First-principles data

DFT (r2SCAN) run on wurtzite GaN (P63mc), N on Ga's site, charge +3, Cs symmetry, local vibrational mode: the 2nd highest of 6 finished: KE(defect N)/KE(mode) = 0.68, mode kinetic energy fraction on N at 1.31 Å from the defect's N = 0.17, mode KE fraction on an N neighbour at 1.40 Å from the defect N (higher value of 2 such neighbours) = 0.05, mode KE fraction on an N neighbour at 1.40 Å from the defect N (lower value of 2 such neighbours) = 0.04, tilt of the defect N atom's oscillation direction away from the c-axis = 90 °
DFT (r2SCAN) run on quartz-type GeO2, Hf–Si defect pair (Hf_Ge–Si_Ge), charge 0, C1 symmetry, local vibrational mode: the 2nd highest of 9, mainly a stretch of O-Si (remark: may lie within the host's longitudinal optical band) finished: normalized kinetic energy distribution (KED) weight in the mode for a neighboring O atom 1.61 Å away from the defect's Si = 0.41, normalized kinetic energy distribution (KED) weight in the mode for a neighboring O atom 1.62 Å away from the defect's Si = 0.30, KE(defect Si)/KE(mode) = 0.14
DFT (r2SCAN) run on 4H-CSi, Si-site vanadium neighboring a C interstitial, 4H polytype, charge 0, Cs symmetry, local vibrational mode: the 2nd highest of 3, an asymmetric Si-C-V stretch (remark: may lie within the host's longitudinal optical band) finished: KE(defect C)/KE(mode) = 0.52, proportion of the vibrational mode's kinetic energy localised on one carbon atom 1.35 Å from the defect's carbon = 0.23, kinetic energy fraction of the mode localized on a Si neighbor at 1.74 Å from the defect C = 0.15, kinetic energy fraction of the mode localized on a V neighbor at 1.86 Å from the defect C = 0.02, tilt of the defect C atom's oscillation direction away from the c-axis = 20 °
DFT (r2SCAN) run on cubic Y2O3 (Ia-3), Al on Y's site next to Hf on Y's site, charge 0, C1 symmetry, local vibrational mode: the 2nd highest of 2 found about its light atoms, mainly a stretch of O-Al finished: KE(O)/KE(mode) for O at 1.81 Å from defect Al (higher ratio of 2 such atoms) = 0.53, KE(defect Al)/KE(mode) = 0.12, normalized kinetic energy distribution (KED) weight in the mode for a neighboring O atom 1.88 Å away from the defect's Al = 0.11, mode kinetic energy fraction on O at 1.81 Å from the defect Al atom (lower value of 2 such neighbors) = 0.11
DFT (r2SCAN) run on c-In2O3, W–O defect pair (W_In–O_i), charge +3, C1 symmetry, local vibrational mode: the only one found about its light atoms, mainly a stretch of O-O finished: mode kinetic energy fraction on O at 1.46 Å from the defect's O = 0.50, KE(defect O)/KE(mode) = 0.48, angle of the mode eigenvector to a ⟨110⟩ axis at the defect's oxygen atom = 10 °
DFT (r2SCAN) run on ferroelectric orthorhombic HfO2, Al–N defect pair (Al_Hf–N_O), charge +1, at a 3-fold site of O, C1 symmetry, local vibrational mode: the only one, mainly a stretch of O-N finished: normalized kinetic energy distribution (KED) weight in the mode for a neighboring O atom 1.43 Å away from the defect's N = 0.50, KE(defect N)/KE(mode) = 0.49
DFT (r2SCAN) run on cubic InP (No. 216), Cd–P defect pair (Cd_In–P_In), charge -1, C1 symmetry, local vibrational mode: the 6th highest of 10, mostly of atoms other than the defect's P, in a phonon gap finished: proportion of the vibrational mode's kinetic energy localised on one phosphorus atom 2.28 Å from the defect's phosphorus = 0.51, proportion of the vibrational mode's kinetic energy localised on one phosphorus atom 2.26 Å from the defect's phosphorus = 0.18, KE(defect P)/KE(mode) = 0.06, proportion of the vibrational mode's kinetic energy localised on one phosphorus atom 2.23 Å from the defect's phosphorus = 0.05, kinetic energy fraction of the mode localized on a P atom near the defect = 0.03
DFT (r2SCAN) run on diamond-cubic Ge, P–P defect pair (P_Ge–P_Ge), at the measured lattice, charge 0, D3d symmetry, local vibrational mode: the highest of 2, shared by the defect's P and P, 2-fold degenerate (remark: the cell may be too small; may depend on the cell's size and k-points) finished: 5th highest kinetic energy distribution (KED) fraction among the 6 germanium atoms 2.35 Å from the defect's phosphorus = 0.03, 6th highest kinetic energy distribution (KED) fraction among the 6 germanium atoms 2.35 Å from the defect's phosphorus = 0.03